Simulation summary

Compound, System, Theory, Remark, Result
polar orthorhombic Hf0.5Zr0.5O2 (space group 29) with a cation-site Ti fraction of 3.12%, "stress-free, one quasi-random Zr16Hf15TiO64 cell", HSE06 on r2SCAN+rVV10 geometries, not checked against measurements, calculated Eg (counting any defect levels) 4.69 eV
"bare Ru(0001) versus methylated amorphous SiO2 (a model of SiOCH), with 2.8 Si-CH3 and 1.4 OH per nm²", "initial uptake of RuO4 after the inhibitor butyl(dimethylamino)dimethylsilane (100 Pa; a layer with a one-molecule gap in each cell wherever it stays, which leaves SiOCH with none), precursor at 10 Pa", transition-state theory on r2SCAN+rVV10 (no better than guessing on published processes), "this method missed its lab check on sticking probabilities; first steps on ideal surfaces, not a film's selectivity; one patch of a glass that a learned potential made; the slab may have a lower form; this approach missed its lab check on selectivity; uptake on Ru(0001) may be too high; uptake on SiOCH may be too low", decadic logarithm of the uptake rate ratio r(Ru(0001))/r(SiOCH) at 150 °C 13.2; decadic logarithm of the uptake rate ratio r(Ru(0001))/r(SiOCH) at 250 °C 11.5; decadic logarithm of the uptake rate ratio r(Ru(0001))/r(SiOCH) at 350 °C 10.2
(101) face of alpha-cristobalite SiO2 carrying 4.9 hydroxyls per square nanometre as single silanols, "adsorbed product of the step Hf-O-H* + Hf(NMe2)4 → Hf-O-Hf(NMe2)3* + HNMe2 (earlier: HfCl4 binds at O-H and loses Cl as HCl, then H2O replaces the grafted group's Cl with OH, releasing HCl (three times)), coverage 0.61 per nm²", r2SCAN on r2SCAN+rVV10 geometries, the product may have lower forms, vacuum-level shift upon adsorption (vs. the adsorbate-free surface) -0.58 eV
SiF4* on W(110), -, detailed balance with unit sticking on r2SCAN+rVV10//rev-vdW-DF2, the same calculation in rev-vdW-DF2 missed its lab check on binding energies, log10 k_des(200 °C) in s⁻¹ 11.8; log10 k_des(300 °C) in s⁻¹ 12.2; log10 k_des(400 °C) in s⁻¹ 12.5
the aqueous cleavage of the Si-Si bond of SiH(OSiH3)2-SiH3 (a cluster model of silicon's native oxide) by HF, "3 further explicit waters, etchant at 1 mol/L, an alternative to the lowest path found, associative path", LC-ωPBE-D3(BJ)/SMD//B3LYP-D4, this method missed its lab check, Gibbs energy of activation at 25 °C taken as the largest increase from the reactants or any preceding minimum 103.2 kJ/mol
OH-terminated amorphous HfO2 (6.7 OH nm⁻²), "reaction [C4H10O3P]H* + Hf(MeCp)2Me(OMe) → [C4H10O3P]Hf(MeCp)2(OMe)* + CH4 (Hf(MeCp)2Me(OMe) = methoxo(methyl)bis(methylcyclopentadienyl)hafnium) at a full inhibitor layer of butylphosphonic acid (bound by BuPO3H2 + OH* → PC4H10O3* + H2O; 3.3 per nm²), 1.19 nm² cell", ωB97M-V//r2SCAN+rVV10, not checked against measurements; one patch of a glass that a learned potential made; other bonds change too, "final-state energy with products adsorbed, relative to reactants at infinite separation -1.42 eV; reaction energy to the fully separated products, referenced to the separated reactants -2.27 eV"
aqueous cleavage of the Si-N bond of SiF3-NHSiH3 (a cluster model of silicon nitride) by water (helped by NH4⁺), "3 further explicit waters, etchant at 1 mol/L, associative path", PBE0-D3(BJ)/SMD//B3LYP-D4, "this method missed its lab check; in ωB97M-V/SMD it lies below a neighboring minimum, so is no barrier from that side", G(TS2) − G(separated reactants) for H transfer at 25 °C 23.0 kJ/mol; ΔG‡ for H transfer via TS3 measured from the separated reactants at 25 °C 16.5 kJ/mol
the gas-phase dissociative electron attachment e⁻ + PHCl → PCl + H⁻, -, CCSD(T)//ωB97X-D3(BJ), not checked against measurements, thermochemical threshold Eth(0 K) 2.30 eV
"Si(100)-(2×1), with one Cl on each dimer atom versus amorphous SiO2 with 4.1 OH per nm²", "initial uptake of HfCl4 after the inhibitor (dimethylamino)trimethylsilane (100 Pa; a layer with a one-molecule gap in each cell wherever it stays), precursor at 10 Pa", transition-state theory on HSE06-D3(BJ)//r2SCAN+rVV10 (no better than guessing on published processes), "r2SCAN+rVV10 missed its lab check on sticking probabilities; first steps on ideal surfaces, not a film's selectivity; one patch of a glass that a learned potential made; the limits are for a further step that takes 1 s or no time; the slab has a lower form; this approach missed its lab check on selectivity; uptake on Cl-terminated Si is rough; uptake on SiO2 may be too high", "lower bound of the common logarithm of the Cl-terminated Si to SiO2 uptake-rate ratio at T = 150 °C -36.3; lower bound of the common logarithm of the Cl-terminated Si to SiO2 uptake-rate ratio at T = 250 °C -31.7; log10 uptake rate ratio (Cl-terminated Si/SiO2, 150 °C, upper bound) -26.7; log10 uptake rate ratio (Cl-terminated Si/SiO2, 250 °C, upper bound) -21.7"
gas-phase ion-pair formation e⁻ + AlMe(NEt2) → AlMe⁺ + NEt2⁻ + e⁻, -, ωB97M-V//ωB97X-D3(BJ), not checked against measurements, thermochemical threshold Eth(0 K) 9.24 eV
reaction Ir(EtCp)(cod)* → Ir(cod)* + (EtCp)* on Ir(111) precovered with 1.2 (EtCp) per nm², "1.61 nm² cell, cod: 1,5-cyclooctadiene", rev-vdW-DF2, "the barrier may be too high, as the path starts above the reactants' lowest state; the saddle is mainly another motion than the bond's breaking", "dTS(Ir-C), breaking bond 2.20 Å; ν‡ (magnitude of the imaginary frequency, fixed slab) 34 1/cm; total net Bader charge of the adsorbed species in the TS geometry 0.20 e; ΔZPE‡ (forward) -0.09 eV"
CH2CHCHC(a) → CHCHCHC(a) + H(a) on the Si-terminated (112) face of the tetragonal polymorph of WSi2, -, rev-vdW-DF2, -, "dTS(C-H), breaking bond 1.74 Å; ν‡ (magnitude of the imaginary frequency, fixed slab) 870 1/cm; total net Bader charge of the adsorbed species in the TS geometry -2.60 e; ΔZPE‡ (forward) -0.18 eV"